Computed values

TiNb (space group I41/amd) | DFT-LDA | calculated band gap 0.00 eV
BaSrZrSnO6 (space group P4/nmm) | MACE-MPA-0 (machine-learned potential) | volume 14.7 Å³ per atom
GeBi2Te4, ultrathin sheet, -0.8% biaxial strain in its plane | MACE-MPA-0 (machine-learned potential) | energy relative to the unstrained cell 0.838 meV/atom | mean in-plane stress, positive in tension -0.718 N/m
TaVN2 (space group P-6), -0.75% uniaxial strain along [1-100] | r2SCAN meta-GGA | mean transverse strain 0.196 %
γ-TiCu (space group P4/nmm), +1.5% uniaxial strain along [110] | EAM (force field) | energy relative to the unstrained cell 1.021 meV/atom | uniaxial stress, positive in tension 1.504 GPa
rutile-type ZrO2 (space group P42/mnm) | rigid-ion Morse (force field) | bulk modulus 264 GPa; vs lab value: ZrO2 (phase not stated): bulk modulus = 212 GPa
PdNi (space group P-6m2) | GGA-PBE | formation energy 0.10 eV per atom
CdHgZn2Te4 (space group P3m1) | PET-OMAD-S (machine-learned potential) | volume 31.2 Å³ per atom